HSE06 on r²SCAN geometries run on amorphous 1:4:1 indium-gallium-zinc oxide, O atom (bonded to 2 Ga and 1 Zn; to 2 Ga and 2 Zn without the defect; 2.92 Å from the defect) at an O vacancy (charge 0; the missing O was bonded to 1 Ga and 2 Zn; nearest metals Zn at 1.5 Å, Ga at 1.7 Å, Zn at 1.9 Å, Ga at 3.2 Å and In at 3.6 Å) (remark: such values missed their lab check; a learned potential made the glass; includes a lasting rearrangement of the glass) finished: NQCC C_Q for ¹⁷O = 5.10 MHz
r²SCAN run on amorphous In-Ga-Zn oxide (In:Ga:Zn = 3:1:1), O atom (bonded to 3 In and 1 Zn; 2.90 Å from the defect) at an O vacancy with one H 4.0 Å away (charge -1; as H on metal; the missing O was bonded to 2 In and 2 Zn; the metals nearest to the vacant site are Ga at 1.6 Å, In at 1.6 Å, Zn at 2.1 Å, Ga at 3.2 Å and Zn at 3.4 Å) (remark: such values missed their lab check; a learned potential made the glass; it may ionize in a larger cell; metals trap two of the electrons, and in HSE06 such forms are almost never as stable as charge +1) finished: NQCC C_Q for ¹⁷O = -2.36 MHz, quadrupolar asymmetry = 0.70
r²SCAN run on amorphous 3:2:1 indium-gallium-zinc oxide, O atom (bonded to 2 In and 1 Ga; 3.08 Å from the defect) at an O vacancy holding one H (charge -1; as H on metal; the missing O was bonded to 4 In; nearest metals In at 1.9 Å, In at 2.1 Å, In at 2.4 Å, In at 2.9 Å and Ga at 3.5 Å) (remark: such values missed their lab check; a learned potential made the glass; it may ionize in a larger cell; metals trap two of the electrons, and in HSE06 such forms are almost never as stable as charge +1) finished: NQCC C_Q for ¹⁷O = 4.98 MHz, quadrupolar asymmetry = 0.30
LAK on r²SCAN geometries run on amorphous Ga-Zn oxide (Ga:Zn = 5:1), O atom (bonded to 2 Ga and 1 Zn; 2.68 Å from the defect) at an O vacancy (charge +2; the missing O was bonded to 2 Ga and 2 Zn; nearest metals Ga at 2.2 Å, Ga at 2.4 Å, Zn at 2.5 Å, Zn at 2.8 Å and Ga at 3.4 Å) (remark: such values missed their lab check; a learned potential made the glass) finished: NQCC C_Q for ¹⁷O = 6.13 MHz